First-principles data

formula	system	functional	remark	result
bare β-Si3N4(0001)	reaction ZrCp(NMe2)3 → Zr(C5H5)(NMe2)2* + NMe2* (dissociative adsorption), 1.50 nm² surface cell	RPBE//r2SCAN+rVV10	r2SCAN+rVV10 missed its lab check on barriers	activation energy from the adsorbed state 1.13 eV; transition state energy ETS referenced to the non-interacting reactants -1.57 eV; reverse activation energy 0.19 eV
fluorinated (-111)-oriented slab of monoclinic HfO2 with 18.3 × 10¹⁴ fluorine atoms per cm²	ligand transfer F* + Al(CH3)3 → CH3* + AlF(CH3)2, which hands CH3 to a top Hf atom (originally bonded to 5 F and 3 O; already with 2 CH3 in place of as many F), surface unit cell of 1.31 nm²	rev-vdW-DF2//r2SCAN+rVV10	r2SCAN+rVV10 missed its lab check on barriers; a higher saddle may lie on the way; a surface atom is also pulled from its site; the barrier may be largely the molecule's release from another site; the saddle covers only part of the step; the starting surface has a lower form; the surface is metastable, as it has a lower form	activation energy from the adsorbed state 0.66 eV; apparent activation barrier relative to the separated reactants 0.01 eV; activation energy of the reverse reaction, measured from the adsorbed products 1.23 eV; overall barrier including desorption (largest rise from any state to a later one) 1.83 eV